Relaxed structures from a DFT study of an O vacancy near the interface of SiO2 on Si(111)

They can include metastable forms and reference structures, such as a clean host or a free molecule. Learned potentials proposed many of the starting structures, and made any amorphous part.

A periodic cell (H6O84Si182, charge +1, net moment 1 μB), relaxed in HSE06:
272
Lattice="11.5491 0 0 0 13.3358 0 -0.2515 0.7446 30.4363" pbc="T T T"
Si 9.555 3.615 0.543
Si 7.619 0.217 0.654
Si 11.457 0.282 0.661
Si 1.855 10.288 0.719
Si 9.586 10.274 0.658
Si 5.601 10.351 0.663
Si 3.795 0.411 0.8
Si 1.967 3.472 0.756
Si 5.683 3.617 0.847
Si 0.03 6.918 0.797
Si 3.779 6.921 0.792
Si 7.602 6.864 0.872
Si 7.585 9.187 1.335
Si 7.655 2.476 1.399
Si 11.47 2.508 1.425
Si 1.862 12.533 1.43
Si 1.901 5.73 1.521
Si 9.603 5.805 1.477
Si 3.757 9.164 1.507
Si 11.491 9.166 1.497
Si 5.682 12.532 1.501
Si 9.555 12.487 1.46
Si 5.672 5.818 1.645
Si 3.827 2.519 1.772
Si 7.616 9.187 3.735
Si 7.653 2.489 3.786
Si 11.476 2.509 3.806
Si 9.584 5.815 3.832
Si 11.48 9.174 3.838
Si 1.854 12.52 3.803
Si 9.557 12.502 3.818
Si 1.877 5.793 3.874
Si 3.778 9.174 3.851
Si 5.697 12.514 3.853
Si 5.694 5.837 3.959
Si 3.796 2.51 4.057
Si 9.562 1.387 4.606
Si 7.651 4.708 4.613
Si 11.487 4.71 4.644
Si 1.852 8.043 4.604
Si 5.715 8.09 4.624
Si 9.535 8.066 4.562
Si 3.765 11.402 4.621
Si 7.629 11.388 4.594
Si 11.484 11.401 4.605
Si 1.827 1.383 4.654
Si 5.75 1.383 4.667
Si 3.78 4.739 4.748
Si 9.546 8.077 6.925
Si 1.835 1.386 7.007
Si 5.733 1.383 7.008
Si 9.559 1.394 6.968
Si 7.648 4.725 6.965
Si 11.483 4.726 6.993
Si 1.855 8.063 6.955
Si 5.716 8.093 6.974
Si 3.773 11.402 6.98
Si 7.638 11.394 6.958
Si 11.481 11.404 6.961
Si 3.782 4.74 7.066
Si 7.636 6.963 7.725
Si 11.466 6.969 7.723
Si 1.842 10.282 7.75
Si 9.561 10.289 7.747
Si 3.78 0.285 7.767
Si 7.647 0.27 7.772
Si 11.461 0.274 7.784
Si 1.847 3.612 7.786
Si 5.728 3.614 7.759
Si 9.557 3.613 7.76
Si 3.785 6.982 7.758
Si 5.708 10.309 7.766
Si 3.779 0.286 10.128
Si 7.637 0.279 10.125
Si 11.459 0.277 10.139
Si 1.852 3.623 10.129
Si 5.733 3.618 10.097
Si 9.557 3.624 10.108
Si -0.081 6.985 10.076
Si 3.785 6.98 10.098
Si 7.641 6.98 10.075
Si 1.838 10.284 10.107
Si 5.714 10.316 10.124
Si 9.568 10.304 10.114
Si 1.84 5.872 10.839
Si 5.719 5.853 10.825
Si 9.555 5.861 10.85
Si -0.079 2.507 10.891
Si 3.798 2.524 10.87
Si 7.643 2.501 10.897
Si -0.08 9.181 10.943
Si 3.778 9.199 10.871
Si 7.645 9.199 10.885
Si 1.843 12.5 10.895
Si 5.708 12.529 10.938
Si 9.534 12.509 10.951
Si -0.071 2.51 13.232
Si 3.81 2.542 13.213
Si 7.65 2.504 13.248
Si 1.827 5.888 13.179
Si 5.73 5.854 13.159
Si 9.561 5.867 13.192
Si 3.785 9.206 13.212
Si 7.663 9.211 13.243
Si 1.835 12.495 13.248
Si -0.091 9.188 13.331
Si 5.703 12.543 13.309
Si 9.51 12.524 13.321
Si 1.884 1.409 13.926
Si 7.65 4.742 13.942
Si 3.764 4.805 13.893
Si 5.725 8.075 13.894
Si -0.077 4.743 13.963
Si 1.887 8.083 14.028
Si 3.771 11.404 14.038
Si 9.567 1.423 14.092
Si 5.713 1.453 14.078
Si 9.52 8.038 14.102
Si -0.115 11.43 14.092
Si 7.59 11.394 14.153
Si 1.937 1.412 16.241
Si 3.751 4.813 16.226
Si 5.777 8.074 16.213
Si -0.052 4.75 16.3
Si 7.671 4.721 16.276
Si 1.862 8.116 16.397
Si 3.745 11.394 16.39
Si 9.585 1.447 16.468
Si 5.708 1.475 16.451
Si 9.502 7.999 16.494
Si 11.38 11.462 16.461
Si 7.548 11.37 16.563
Si 1.888 3.64 16.941
Si 5.666 3.789 17.023
Si -0.037 6.943 17.131
Si 3.878 7.041 17.051
Si 1.761 10.353 17.123
Si 3.804 13.622 17.115
Si 0.037 13.739 17.149
Si 9.582 3.704 17.194
Si 7.515 6.843 17.224
Si 5.572 10.165 17.221
Si 7.625 13.665 17.19
Si 9.491 10.211 17.264
O 5.468 4.411 18.57
H 3.766 13.586 18.594
O 0.369 0.656 18.753
O 9.591 3.948 18.837
O 7.024 6.544 18.833
O 5.284 9.717 18.824
O 1.619 10.376 18.759
O 7.556 13.752 18.827
O 4.508 7.126 18.897
O 9.493 9.894 18.886
Si 5.636 5.829 19.301
H 1.965 6.187 19.364
Si 0.59 6.752 19.366
O 0.428 3.218 19.599
Si 4.631 8.64 19.829
Si 0.92 1.689 19.859
Si 10.695 4.149 20.012
O 2.513 1.527 20.111
O 11.162 5.697 20.134
O 0.65 8.232 20.063
Si 1.627 9.526 20.121
Si 8.103 13.255 20.243
O 3.147 8.981 20.292
O 8.24 11.658 20.281
Si 8.957 10.225 20.367
O 9.53 0.589 20.548
O 5.173 5.522 20.785
O 7.893 9.168 20.948
O 5.504 8.443 21.171
O 0.333 1.296 21.293
O 1.186 10.559 21.281
O 10.055 3.732 21.429
O 10.183 10.138 21.387
O 7.112 13.717 21.384
O 4.741 1.407 21.462
Si 3.152 1.594 21.608
Si 10.537 0.61 21.806
Si 6.721 9.128 22.053
Si -0.168 10.917 22.106
O 2.765 3.053 22.187
O 10.91 12.45 22.217
Si 5.953 0.839 22.361
Si 5.18 5.535 22.398
O 6.325 10.596 22.583
O 6.669 6.074 22.683
O 1.442 6.784 22.663
O 2.627 13.818 22.684
Si 10.417 3.191 22.918
O 10.003 1.608 22.972
O 3.957 6.439 22.958
H 0.562 7.007 22.964
O 5.146 4.087 23.085
O 0.417 3.412 23.206
O 5.487 12.925 23.243
O 6.537 1.943 23.367
O 7.154 8.383 23.435
Si 1.969 3.361 23.566
O 0.026 10.413 23.595
Si 2.54 6.293 23.749
Si 6.016 11.543 23.86
Si 7.073 6.875 24.019
O 9.699 4.042 24.056
Si 6 3.23 24.153
O 2.407 4.754 24.191
Si 2.242 0.621 24.264
O 0.73 13.464 24.508
O 2.292 2.192 24.628
O 8.455 6.299 24.638
O 7.257 3.997 24.779
O 4.812 10.965 24.755
O 7.3 11.77 24.832
H 9.847 13.038 24.922
Si 0.722 10.414 25.036
O 2.299 10.711 24.962
Si 8.662 4.729 25.054
O 5.851 6.615 25.062
O 2.344 7.068 25.152
O 3.264 13.127 25.192
O 5.025 2.843 25.374
O 0.544 8.909 25.515
Si 3.529 11.568 25.531
Si 11.146 13.004 25.583
O 0.025 11.493 26.008
Si 1.45 7.821 26.259
Si 7.527 11.945 26.435
O 9.127 4.612 26.593
Si 5.776 6.261 26.649
Si 5.117 3.252 26.938
O 8.918 11.237 26.875
O 7.521 13.501 26.853
O 11.104 13.947 26.879
O 5.849 4.696 27.016
O 0.319 7.007 27.101
O 3.76 11.431 27.128
O 7.079 7.019 27.174
O 6.346 11.214 27.224
O 4.41 6.79 27.281
O 2.449 8.494 27.331
O 3.674 3.353 27.622
O 5.943 2.117 27.715
O 8.515 2.371 27.765
O 10.962 3.115 27.767
O 10.601 9.32 27.826
O 1.623 1.795 27.941
Si 9.45 3.667 27.874
Si 7.322 1.329 27.955
Si 0.03 1.639 28.015
Si 5.001 10.828 27.986
Si 3.797 8.033 28.087
O 4.871 9.226 28.058
Si 9.295 10.246 28.098
O 9.447 7.018 28.228
Si 10.884 7.746 28.165
O 8.053 9.224 28.301
Si 7.953 7.616 28.355
Si 2.726 2.669 28.723
O 9.244 4.376 29.318
O 9.471 11.11 29.447
O 7.334 0.745 29.454
O 11.122 1.053 29.45
O 5.065 11.379 29.494
O 3.55 1.616 29.645
O 2.013 3.845 29.598
O 0.022 7.639 29.608
O 3.485 7.594 29.59
O 7.204 7.221 29.711
H 1.611 10.994 29.664
H 5.265 4.408 29.805

A periodic cell (H6O84Si182), relaxed in HSE06:
272
Lattice="11.5491 0 0 0 13.3358 0 -0.2515 0.7446 30.4363" pbc="T T T"
Si 9.555 3.62 0.585
Si 7.605 0.202 0.664
Si 11.448 0.274 0.711
Si 0.039 6.903 0.711
Si 3.767 6.936 0.726
Si 1.857 10.278 0.737
Si 5.603 10.341 0.696
Si 9.591 10.256 0.668
Si 3.784 0.389 0.804
Si 1.96 3.447 0.758
Si 5.682 3.595 0.838
Si 7.631 6.853 0.848
Si 7.591 9.168 1.349
Si 7.654 2.46 1.412
Si 11.466 2.499 1.46
Si 1.904 5.721 1.471
Si 9.624 5.808 1.489
Si 11.496 9.133 1.488
Si 3.756 9.151 1.527
Si 1.855 12.518 1.46
Si 5.675 12.522 1.528
Si 9.542 12.467 1.477
Si 5.67 5.818 1.577
Si 3.826 2.5 1.769
Si 7.653 2.466 3.798
Si 11.477 2.485 3.833
Si 1.879 5.772 3.839
Si 9.596 5.8 3.842
Si 11.481 9.135 3.839
Si 7.621 9.154 3.753
Si 1.853 12.492 3.829
Si 9.55 12.473 3.833
Si 5.692 5.818 3.909
Si 3.781 9.146 3.87
Si 5.695 12.492 3.876
Si 3.797 2.483 4.056
Si 9.559 1.359 4.62
Si 7.648 4.694 4.599
Si 11.499 4.691 4.649
Si 1.854 8.009 4.611
Si 9.539 8.037 4.597
Si 5.718 8.053 4.635
Si 3.765 11.375 4.645
Si 7.625 11.355 4.611
Si 11.479 11.365 4.613
Si 1.83 1.357 4.673
Si 5.748 1.362 4.685
Si 3.783 4.719 4.725
Si 1.839 1.351 7.027
Si 5.734 1.354 7.025
Si 9.559 1.358 6.98
Si -0.054 4.695 6.997
Si 7.647 4.699 6.959
Si 1.86 8.019 6.965
Si 5.719 8.044 6.992
Si 9.551 8.031 6.97
Si 7.636 11.35 6.973
Si 3.775 11.368 7.002
Si 11.478 11.362 6.972
Si 3.786 4.708 7.052
Si 7.647 0.228 7.779
Si 11.461 0.234 7.795
Si 3.784 0.254 7.795
Si 1.856 3.581 7.795
Si 5.731 3.589 7.765
Si 9.56 3.585 7.753
Si -0.065 6.923 7.761
Si 3.786 6.936 7.781
Si 7.632 6.918 7.773
Si 1.843 10.238 7.755
Si 9.559 10.249 7.773
Si 5.707 10.261 7.782
Si 1.861 3.582 10.14
Si 5.74 3.586 10.107
Si 9.562 3.589 10.101
Si -0.048 6.922 10.121
Si 3.786 6.922 10.127
Si 7.633 6.919 10.139
Si 1.84 10.229 10.109
Si 9.565 10.25 10.138
Si 5.71 10.255 10.139
Si 7.638 13.561 10.127
Si 3.785 0.252 10.159
Si 11.459 13.567 10.151
Si -0.081 2.47 10.889
Si 3.81 2.502 10.893
Si 7.654 2.45 10.882
Si 1.872 5.801 10.928
Si 5.697 5.796 10.91
Si 9.576 5.816 10.884
Si -0.076 9.126 10.95
Si 3.771 9.142 10.895
Si 7.64 9.148 10.921
Si 1.845 12.444 10.891
Si 5.711 12.47 10.944
Si 9.534 12.46 10.966
Si 7.671 2.445 13.226
Si -0.074 2.471 13.229
Si 3.829 2.527 13.238
Si 9.598 5.821 13.228
Si 3.765 9.133 13.237
Si 1.836 12.426 13.235
Si 1.888 5.791 13.295
Si 5.691 5.783 13.265
Si -0.083 9.115 13.325
Si 7.646 9.149 13.281
Si 5.706 12.47 13.309
Si 9.507 12.466 13.337
Si 1.896 1.355 13.835
Si 7.671 4.684 13.902
Si 5.726 1.39 14.026
Si -0.052 4.683 14.039
Si 5.702 8.026 13.959
Si 3.767 11.339 14.042
Si 9.579 1.37 14.107
Si 1.871 8.007 14.078
Si 9.526 8.003 14.127
Si -0.115 11.353 14.073
Si 3.789 4.705 14.202
Si 7.589 11.335 14.186
Si 1.942 1.333 16.115
Si 7.702 4.665 16.202
Si 5.702 8.017 16.277
Si 5.732 1.406 16.368
Si -0.028 4.683 16.391
Si 1.884 7.996 16.439
Si 3.727 11.324 16.391
Si 11.372 11.347 16.429
Si 9.609 1.389 16.493
Si 9.503 7.948 16.517
Si 7.533 11.307 16.601
Si 3.807 4.702 16.655
Si 0.078 13.611 17.049
Si 3.81 13.574 17.027
Si 1.831 3.438 17.143
Si 7.496 6.793 17.136
Si 1.751 10.24 17.111
Si 5.862 3.634 17.183
Si 9.58 3.658 17.228
Si -0.05 6.889 17.205
Si 7.619 13.616 17.15
Si 3.872 7.013 17.325
Si 5.542 10.128 17.288
Si 9.477 10.164 17.315
H 3.753 13.622 18.505
O 0.553 13.783 18.627
O 1.551 2.981 18.719
O 7.059 6.479 18.716
O 1.597 10.244 18.738
O 7.452 0.509 18.772
O 6.334 3.865 18.759
O 9.58 3.899 18.87
O 4.18 7.382 18.927
O 5.22 9.817 18.899
O 9.495 9.988 18.966
Si 1.208 1.622 19.527
Si 0.035 6.765 19.551
Si 6.842 5.143 19.66
Si 4.529 8.684 19.864
H 1.037 5.768 19.988
O 10.098 6.238 20.067
O 0.522 8.234 20.123
Si 9.193 4.856 20.153
Si 1.57 9.486 20.155
O 7.937 11.703 20.168
Si 8.029 13.31 20.161
O 2.54 1.072 20.257
Si 8.872 10.408 20.396
O 9.549 13.785 20.35
O 3.104 9.108 20.5
O 0.124 1.919 20.681
O 5.559 5.319 20.675
O 7.966 9.261 21.074
O 5.522 8.475 21.151
O 1.101 10.582 21.235
O 7.2 0.595 21.362
Si 10.665 0.894 21.418
O 10.042 10.738 21.437
O 9.596 4.122 21.541
O 4.754 1.45 21.559
Si 3.155 1.494 21.681
O -0.111 12.897 21.893
Si -0.114 11.286 22.008
O 2.676 2.995 22.054
Si 6.699 9.138 22.072
Si 5.31 5.476 22.266
Si 6.025 0.91 22.378
O 1.573 7.054 22.532
O 10.076 1.781 22.645
O 6.768 6.018 22.7
O 4.063 6.421 22.735
O 6.257 10.568 22.674
Si 10.309 3.391 22.792
O 2.625 13.833 22.847
O 0.327 3.706 22.894
H 0.808 7.485 22.914
O 5.166 4.082 23.067
O 5.585 12.959 23.202
O 6.589 1.971 23.441
Si 1.846 3.49 23.357
O 7.137 8.358 23.443
O 0.005 10.864 23.548
Si 2.644 6.407 23.557
O 2.382 4.872 23.932
Si 6.016 11.588 23.893
Si 7.089 6.857 24.028
Si 5.996 3.261 24.177
O 9.717 3.949 24.179
Si 2.164 0.788 24.378
O 2.065 2.394 24.534
O 0.682 13.579 24.648
O 8.472 6.291 24.674
O 7.234 4.028 24.846
O 4.78 11.181 24.836
O 7.31 11.784 24.861
H 9.796 13.098 24.919
O 5.84 6.599 25.048
O 2.442 7.149 25.002
Si 0.719 10.609 24.96
O 2.28 10.98 24.983
Si 8.665 4.721 25.102
O 0.643 9.031 25.244
O 4.981 2.881 25.373
O 3.226 13.386 25.359
Si 3.506 11.803 25.606
Si 11.065 13.053 25.641
O -0.037 11.536 26.044
Si 1.506 7.94 26.061
Si 7.526 12.002 26.455
Si 5.746 6.282 26.638
O 9.105 4.623 26.651
O 7.525 13.567 26.847
Si 5.075 3.268 26.941
O 0.36 7.152 26.923
O 8.919 11.309 26.902
O 5.774 4.725 27.049
O 10.964 13.959 26.962
O 7.056 7.027 27.167
O 2.469 8.603 27.18
O 3.749 11.58 27.196
O 4.389 6.854 27.257
O 6.348 11.301 27.274
O 3.627 3.317 27.621
O 5.926 2.147 27.715
O 10.948 3.134 27.833
O 10.632 9.383 27.766
O 1.577 1.755 27.937
O 8.495 2.406 27.874
Si 9.439 3.696 27.933
Si 7.299 1.359 27.979
Si 10.926 7.799 28.046
Si 3.767 8.123 28.012
O 4.852 9.304 28
Si 4.988 10.907 28.003
Si -0.02 1.64 28.061
O 9.492 7.057 28.069
Si 9.312 10.276 28.08
O 8.079 9.237 28.242
Si 7.997 7.627 28.292
Si 2.689 2.62 28.72
O 9.252 4.436 29.363
O 7.278 0.731 29.463
O 11.109 1.058 29.505
O 0.019 7.63 29.513
O 3.41 7.713 29.521
O 9.482 11.091 29.46
O 5.057 11.384 29.534
O 3.517 1.567 29.641
O 1.981 3.793 29.604
O 7.32 7.222 29.683
H 1.623 10.991 29.682
H 5.272 4.347 29.794
